Within r2SCAN, Ra2GdOsO6 in Fm-3m is found to have a field gradient Vzz (O) of 5.41 ×10²¹ V/m², a field gradient's asymmetry (O) of 0.00, a quadrupole coupling size (O) of 3.35 MHz and a highest NQR line (O) of 1.01 MHz.